DFT results

HSE predicts that TlI5 (thallium iodide) in P-1, no. 2 has a calculated band gap of 1.3 eV.
GGA-PBE predicts that Au2SO4 in C222, no. 21 has a calculated band gap of 1.4 eV.
HSE gives Hg2MoO4 in P2/c a calculated band gap of 2.8 eV.
HSE predicts that Ca(OH)2 in R-3m, no. 166 has a calculated band gap of 5.9 eV.
r²SCAN predicts that SrGa2As2 (strontium gallium arsenide) in R-3m, no. 166 has a calculated band gap of 0.0 eV.
GW (G0W0@r2SCAN) predicts that Ba3SbI3 in Pm-3m, no. 221 (start: r²SCAN) has a calculated band gap of 2.0 eV.
r²SCAN predicts that LaCuGe3 in I4mm has a calculated band gap of 0.0 eV.
HSE gives Li3ClF6 in Cm a calculated band gap of 5.7 eV.
r²SCAN predicts that RbSn2(PO4)3 in R-3c has a calculated band gap of 4.2 eV.
HSE predicts that Cs2KSc3Hf2S10 in C2/m, no. 12 has a calculated band gap of 2.6 eV.
r2SCAN+rVV10 gives Sc(N3)Cl2 in P-1, no. 2 a calculated band gap of 2.8 eV.
r²SCAN gives Be4B (beryllium boride) in P-3m1, no. 164 a calculated band gap of 0.0 eV.